| Crystal | Symmetry | Case | Method | Remark | DOS near EF (about ±0.4 eV) [states/eV per atom] |
|---|---|---|---|---|---|
| molybdenum mononitride | P31c | - | HSE03 | doubtful: the cell isn't fully relaxed | 0.292 |
| AgCu4Al3 | Pmma | Ag-site Cd, 1 in 4 | HSE06 hybrid DFT | - | 0.199 |